Computed values

silicon(IV) oxide (SiO2) in P6/mmm, hexagonal by DFT (r2SCAN) -> density 2.10 g/cm³, energy above competing phases 32 meV/atom, cohesive energy 6.44 eV/atom; vs measured: SiO2 (phase not stated): cohesive energy 433 kcal/mol, or 6.26 eV per atom; SiO2 (α-tridymite): density 2.27 g/cm³ (298 K)
Hf6Ru2Pd5Al16 in I4/mmm by DFT (r2SCAN) -> shear modulus 81 GPa, Young's modulus 206 GPa
Ir5Si4 in P2_1/m, monoclinic, (301) slab by DFT (r2SCAN) -> work function 5.04 eV
Ta3CrC4 in R-3m, rhombohedral, hydrogen in an interstitial position by DFT (r2SCAN) -> change of the cell's net moment with one H atom added 0.04 μB